Calculated properties

1. indium zinc oxide (amorphous, 1 In per 1 Zn), O atom (bonded to 1 In and 3 Zn; 3.32 Å from the defect) at an O vacancy holding one H (charge +1; as H on metal; the missing O was bonded to 1 In and 2 Zn; nearest metals Zn at 1.7 Å, Zn at 1.9 Å, In at 2.2 Å, Zn at 3.3 Å and Zn at 3.5 Å): LAK on r²SCAN geometries (remark: such values missed their lab check; a learned potential made the glass; the sign means little, as η is near 1) C_Q (e²qQ/h) of ¹⁷O -2.23 MHz
2. fluorinated α-Al2O3(0001), with 10.2 F per nm², reaction Al* + 3 F* + 3 CH3COOH(g) → Al vacancy + Al(CH3COO)3(g) + 3 HF(g) at a top Al atom (originally bonded to 3 F and 3 O), in a rebuilt form of the surface, 1.37 nm² cell: RPBE//r²SCAN+rVV10 (remark: r2SCAN+rVV10 missed its lab check on which materials etch; the surface has many rebuilt forms, and lower ones may exist) energy change of the overall reaction per etched atom 2.95 eV
3. interstitial O near the interface of Al2O3 on Al0.25Ga0.75N(0001), 0.5 Å into the Al0.25Ga0.75N from interface 1, the Ga face, (0001), of Al0.25Ga0.75N against Al2O3, bonded to 1 Al + 3 Ga at charge +2, bonded to 1 Al + 2 Ga at charge -2: r2SCAN meta-GGA (remark: one site in one model; a metastable level in HSE06; includes a wider rearrangement of the stack; the defect moves or rebonds away from this site; its depth differs with its charge; the same calculation in HSE06 missed its lab check) E(-1/-2) − E$_V$, with E$_V$ of Al$_{0.25}$Ga$_{0.75}$N 2.43 eV
4. non-crystalline In–Ga–Zn oxide with [In]:[Ga]:[Zn] = 2:1:2, In atom (bonded to 5 O at 2.03 to 2.53 Å), quenched structure 7, no defects: HSE06 on r²SCAN geometries (remark: such values missed their lab check, which had only other elements; a learned potential made the glass) ¹¹⁵In quadrupole coupling C_Q (eQV_zz/h) -210 MHz
5. reaction Ru(CH2CHCHCH2)(PhEt)* → Ru(CH2CHCHCH2)* + PhEt* on Ru(10-15) precovered with 1.2 PhEt per nm², 1.69 nm² cell, PhEt: ethylbenzene: rev-vdW-DF2 (remark: this method missed its lab check on clean surfaces' barriers; the barrier may be too high, as the path starts above the reactants' lowest state; the saddle has no imaginary mode on a rigid slab) apparent activation barrier, referenced to the gas-phase reactant -4.01 eV
6. ZnS (zinc monosulfide) (P6$_3$mc, hexagonal), hexagonal wurtzite, tensile loading parallel to [10$\bar{1}$0], cell otherwise free to deform: r2SCAN meta-GGA (remark: not checked against measurements) engineering strain corresponding to the ideal tensile strength 15.4 %
7. amorphous In-Ga-Zn oxide (In:Ga:Zn = 2:1:1), O atom (bonded to 4 In; 3.65 Å from the defect) at interstitial H (charge -1; as a hydroxyl; nearest metals Zn at 2.6 Å, In at 2.7 Å, In at 3.0 Å, In at 3.1 Å and In at 3.1 Å): LAK on r²SCAN geometries (remark: such values missed their lab check; a learned potential made the glass; metals trap two of the electrons, and in HSE06 such forms are almost never as stable as charge +1; includes a lasting rearrangement of the glass) C_Q (e²qQ/h) of ¹⁷O 1.95 MHz
8. gallium interstitial in amorphous Zn$_2$SiO$_4$, charge q = +1, E$_F$ − E$_{VBM}$ = E$_g$/2, mean of the per-cell minimum-energy sites: DD-PBE0 on r²SCAN geometries (remark: not checked against measurements; a learned potential made the glass) solution energy relative to a free Ga atom -3.74 eV
9. amorphous In-Ga-Zn oxide (In:Ga:Zn = 1:4:1), O atom (bonded to 3 Ga; to 4 Ga without the defect; 3.81 Å from the defect) at an O vacancy holding two H (charge 0; as two H on metals; the missing O was bonded to 2 Ga and 1 Zn; nearest metals Ga at 1.8 Å, Ga at 2.4 Å, Zn at 2.6 Å, Ga at 3.0 Å and Ga at 3.6 Å): HSE06 on r²SCAN geometries (remark: such values missed their lab check; a learned potential made the glass; includes a lasting rearrangement of the glass) C_Q (e²qQ/h) of ¹⁷O 5.53 MHz
10. amorphous In-Ga oxide (In:Ga = 1:2), O atom (bonded to 3 Ga; 3.59 Å from the defect) at interstitial H (charge +1; as a hydroxyl; nearest metals Ga at 2.5 Å, Ga at 2.6 Å, Ga at 2.8 Å, Ga at 2.9 Å and In at 3.1 Å): r2SCAN meta-GGA (remark: not checked against measurements; a learned potential made the glass; includes a lasting rearrangement of the glass; without the cell's charged background, about 0.2 eV higher per unit of positive charge; with the core hole its sign may differ) initial-state O 1s core-level binding energy shift relative to the O average in the defect-free film 0.00 eV, initial-state O 1s core-level binding energy shift relative to the same atom in the defect-free structure 0.05 eV
11. clean MgO(100) surface, ordered monolayer of the phosphonic acid C8H19O3P (R-PO(OH)2 → RPO3H* + H*, R = octyl, H* on a surface anion), 3.25 molecules per square nanometre, with 2 in the computational cell: BEEF-vdW on rev-vdW-DF2 geometries (remark: not checked against measurements) SAM formation energy per molecule vs the unfunctionalized surface and gas-phase precursor (negative if exothermic) -2.43 eV
12. 4H-carborundum (P6$_3$mc, hexagonal), $\mathrm{N_{C}}$-$\mathrm{N_{i}}$ pair, at the k site of C, total magnetic moment 0 μ_B for q = +2 and 1 μ_B for q = +1: HSE06 hybrid DFT (remark: the pair isn't bound at some charges; such energies were too low in their lab check) E$_{em}$ for electron capture at q = +2 (vertical, if radiative) 2.18 eV, vertical valence-band-to-defect transition energy, initial charge +2 0.96 eV
13. cubic Y2O3 (Ia-3), Ti migration by the interstitial mechanism, path: the lowest for long-range travel, charge +2: HSE06 hybrid DFT (remark: the supercell may bias an open shell's anisotropy; not checked against measurements) lowest principal value of the migration dipole tensor, P$_{saddle}$ − ⟨P$_{ground}$⟩ with the ground state averaged over its orientations (positive when it dilates the lattice) -5.9 eV, middle eigenvalue of ΔP = P$_{saddle}$ − ⟨P$_{ground}$ state⟩, with ⟨ ⟩ the average over orientations (positive for lattice expansion) 6.3 eV, maximum eigenvalue of the elastic dipole difference P$_{saddle}$ − ⟨P$_{gs}$⟩, with ⟨ ⟩ the average over orientations (positive = expansive) 10.3 eV
14. amorphous In-Zn oxide (In:Zn = 1:2), O atom (bonded to 2 In and 2 Zn; 3.14 Å from the defect) at interstitial H (charge +1; as a hydroxyl; nearest metals Zn at 2.3 Å, Zn at 2.4 Å, Zn at 2.5 Å, In at 2.6 Å and Zn at 2.7 Å): r2SCAN meta-GGA (remark: not checked against measurements; a learned potential made the glass; includes a lasting rearrangement of the glass; without the cell's charged background, about 0.2 eV higher per unit of positive charge; with the core hole its sign may differ) initial-state O 1s core-level binding energy shift relative to the O average in the defect-free film 0.12 eV, initial-state O 1s core-level binding energy shift relative to the same atom in the defect-free structure 0.07 eV
15. amorphous InGaZnO$_4$ quenched at 3 K/ps, Ga atom (bonded to 4 O; 3.50 Å from the defect) at an O vacancy (charge +2; the missing O was bonded to 1 Ga and 2 Zn; nearest metals Zn at 2.2 Å, Ga at 2.7 Å, Zn at 2.8 Å, Zn at 3.0 Å and Ga at 3.5 Å): LAK on r²SCAN geometries (remark: such values missed their lab check; a learned potential made the glass; includes a lasting rearrangement of the glass) C_Q (e²qQ/h) of ⁷¹Ga 18.1 MHz
16. ordered Ga$_{0.75}$Al$_{0.25}$P (P$\bar{4}$3m, cubic), point defect $\mathrm{Bi_{Ga}}$, ordered alloy: r2SCAN meta-GGA number of singly occupied orbitals in the +2 charge state 0.0, number of singly occupied orbitals in the +1 charge state 1, number of singly occupied orbitals in the 0 charge state 0.0, m$_{loc}$(Bi), q = +1, PAW-sphere projection 0.00 μ_B
17. non-crystalline In–Ga–Zn oxide with [In]:[Ga]:[Zn] = 2:1:3, O atom (bonded to 2 In and 1 Zn; 3.11 Å from the defect) at an O vacancy (charge 0; the missing O was bonded to 3 In; nearest metals In at 1.9 Å, In at 2.0 Å, In at 2.6 Å, Ga at 2.7 Å and Ga at 3.2 Å): HSE06 on r²SCAN geometries (remark: such values missed their lab check; a learned potential made the glass) C_Q (e²qQ/h) of ¹⁷O 5.32 MHz
18. 4-cation-layer (10$\bar{1}$0) free-standing slab of La$_2$O$_3$ in the hexagonal P-3m1 phase, hkl for a 3.9 × 3.9 × 6.1 Å cell, 2×1 in-plane cell, +2 H$_2$O per face per 48 Å²: LDA on r²SCAN+rVV10 geometries (remark: the same calculation in r2SCAN+rVV10 missed its lab check; the bare film is only metastable) [E(slab + n H$_2$O) − E(bare slab) − n E(H$_2$O)]/n -2.363 eV
19. bilayer van der Waals heterostructure of MgBr$_2$ on HfSe$_2$ in the antiparallel AbC BaC configuration, registry given bottom first, anions in caps, strained to a shared lattice constant a: rev-vdW-DF2 (remark: not checked against measurements) dipole potential step (upper vacuum relative to lower vacuum) 82.3 mV, in-plane rigid-layer mode frequency 11.9 1/cm, rigid-layer LBM frequency 29.1 1/cm
20. a bilayer of GaSe-type GaInSe2 (Se-Ga-In-Se from the bottom) on SnSe2 in AbC BccB stacking, sites lettered from the bottom, anions in capitals, strained to a common lattice: rev-vdW-DF2 (remark: not checked against measurements) dipole potential step (upper vacuum relative to lower vacuum) -91.6 mV, in-plane rigid-layer mode frequency 13.8 1/cm, rigid-layer LBM frequency 25.8 1/cm
21. interstitial carbon close to the interface of SiO$_2$ with the (11$\bar{2}$0) face of 4H-SiC, 0.7 Å into amorphous SiO$_2$ from interface 2, bonded to 1 C + 1 O at charge +2 and to 1 O + 2 Si at charge -2: r2SCAN meta-GGA (remark: one site in one model; shallow levels aren't counted; includes a wider rearrangement of the stack) equilibrium charge state for E$_F$ = E$_{VBM}$ of 4H-SiC 2 e, most stable charge state when E$_F$ lies at the CBM of 4H-SiC 0.00 e
22. H-covered Si(001)-(2×1) with unrebonded SB step edges, apart from the reacting sites, reaction SiH2Cl* + H* → SiH2* + HCl(g) (elimination from an adsorbed fragment; the group's Cl leaves with the other site's H) at two neighbouring atoms of a step's edge (Si-SiH2Cl and Si-H), lateral cell area of 4.73 nm²: HSE06-D3(BJ)//r²SCAN+rVV10 with a ωB97M-V cluster correction (remark: not checked against measurements; a lower path may exist; the path ends above the lowest product, and the step's own rise may be far lower; the path's product lies well above the lowest) overall energy barrier including desorption (largest rise from any state to a later one) 3.65 eV
23. (2×2) phase of fcc-site O on Ir(111) at 1/4 ML coverage, C atom (in C7H9Ru; bonded to H, 2 C and Ru; one of 4 alike) of the adsorbed product of the step Ru(EtCp)2 → Ru(EtCp)* + EtCp*, coverage 0.98 × 10¹⁴ cm⁻²: r²SCAN ΔSCF on r²SCAN+rVV10 geometries (remark: its lab check passed, but had no case like this; the product may have lower forms) BE(C 1s) relative to the Fermi edge with single-line experimental calibration 284.34 eV
24. bare Ta(110) slab, surface Ta atom (bonded to 10 Ta, and to 2 C and 2 O of the adsorbate; level with the adsorbate-free surface's top heavy atom; one of 2 alike) beside the adsorbed product of the step W(CO)5* → W(CO)4* + CO* (earlier: W(CO)6 dissociates at its bond to CO), coverage 0.81 × 10¹⁴ cm⁻²: r²SCAN ΔSCF on r²SCAN+rVV10 geometries (remark: its lab check passed, but had no case like this; the product may have lower forms) BE(Ta 4f7/2) relative to the Fermi edge with single-line experimental calibration 22.37 eV, Ta 4f7/2 binding energy shift relative to the substrate peak 0.80 eV, Ta 4f7/2 XPS shift due to initial-state effects, measured from the substrate's own peak 0.75 eV, final-state term of ΔE$_B$(Ta 4f7/2) relative to the substrate peak 0.05 eV
25. polar orthorhombic (Pca21) Hf0.5Zr0.5O2 with La on 6.25% of the cation sites, Gd on 6.25% of the cation sites and compensating vacancies on 3.12% of the O sites, stress-free, one quasi-random Hf14Zr14La2Gd2O62 cell, uniform polarization reversal with oxygen crossing the cation planes, through Pbcm: r²SCAN+rVV10 mean distance moved by the anions relative to the cations 0.774 Å, anion effective charge Z$_{eff}$ averaged over its displacement -2.01 e
26. HfC (hafnium(IV) carbide) (Fm$\bar{3}$m, cubic), Mn hopping between interstitial positions: r2SCAN meta-GGA q$_{Bader}$(Mn) at the transition state 0.40 e, transition-state manganese magnetic moment 2.19 μ_B, relaxation volume at the saddle point 19.3 Å³, minimum Mn-C distance at the transition state 1.85 Å, minimum Mn-Hf distance at the transition state 2.17 Å
27. (0001)-oriented wurtzite-phase ZnO, surface-hydroxylated to 5.6 bridging OH groups/nm², O atom (in HO2; bonded to O, and to 2 Zn of the surface) of the adsorbed product of the step OH* + H2O2 → OOH* + H2O, coverage 0.92 × 10¹⁴ cm⁻²: r²SCAN ΔSCF on r²SCAN+rVV10 geometries (remark: not checked against measurements; the slab has an unscreened polarization field; the product may have lower forms; less sure, as electrons probably drifted into a level that the hole pulls down) O 1s binding energy shift relative to the O atom bonded to H and O in gas-phase H$_2$O$_2$ -6.17 eV, ΔE$_{FS}$(O 1s) relative to O bonded to H and O in gas-phase H$_2$O$_2$ -3.28 eV
28. missing O atom near the interface of an Al$_2$SiO$_5$ film on GaN(0001), 4.0 Å into the amorphous Al2SiO5 from interface 1, the Ga face, (0001), of GaN against Al2SiO5, at a site bonded to 2 Al + 1 Si, Fermi level at the VBM of GaN, against O2 molecules: HISS (remark: one site in one model; a nearby site is lower; a lower state of another sort isn't counted; not checked against measurements) defect formation energy E$_f$ for q = 0 6.44 eV
29. bare Rh(111) slab, Ni atom (in C3NiO3; bonded to 3 C, and to 3 Rh of the surface) of the adsorbed product of the step Ni(CO)4 → Ni(CO)3* + CO*, coverage 1.01 × 10¹⁴ cm⁻²: r²SCAN on r²SCAN+rVV10 geometries (remark: the product may have lower forms) ground-state Bader charge of Ni 0.45 e, q$_{Bader}$(Ni) with the core hole (hole charge included) 0.52 e, extra electrons in the adsorbate's Bader volumes with the core hole relative to the ground state (overestimate of charge transfer) 0.85
30. thermal ALD of Mo on Mo(111) from MoO2(acac)2, then NH3, doses: 10 Pa for 2 s then 100 Pa for 10 s, with 5 s purges, acac: acetylacetonate: a mean-field microkinetic model on rev-vdW-DF2 (worse than guessing on published processes) (remark: this model missed its lab check; the precursor already loosens a ligand as it lands; the model has no sink for the precursor's carbon, so any that stays limits growth; saturation is unsure, as dense layers rebuild the surface; no growth of Mo, with solid C favoured; that may be false, as this functional puts deposition too far uphill) net growth per cycle of molybdenum at a deposition temperature of 100 °C 0.00 atoms/nm², net growth per cycle of molybdenum at a deposition temperature of 200 °C 0.00 atoms/nm²
31. AlCl3* → AlCl2* + Cl* on Ru-precovered, Al-terminated RuAl(100) (22.3 Ru/nm²), 1.07 nm² cell: rev-vdW-DF2 (remark: the layer has a lower arrangement that the search missed; the barrier may be too high, as the path starts above the reactants' lowest state; the program warned about an electronic state; the layer is metastable) Al-Cl bond length in the transition state (breaking bond) 2.88 Å, modulus of the imaginary harmonic frequency of the transition structure on a rigid slab 77 1/cm, net atomic Bader charges summed over the adsorbate in the transition state 0.11 e, zero-point energy contribution to the forward activation barrier -0.01 eV
32. the aqueous cleavage of the Si-H bond of Si-H on the dimer of a nine-atom cage cut from Si(100) and capped with H (a cluster model of silicon) by F⁻ with NH4⁺, 3 further explicit waters, etchant at 1 mol/L, its parts already together, an alternative to the lowest path found, direct path with no adduct: ωB97M-V/SMD//B3LYP-D4 (remark: this method missed its lab check) free energy of activation ΔG$_{act}$ (25 °C, max. rise from reactants or any prior minimum) 128.8 kJ/mol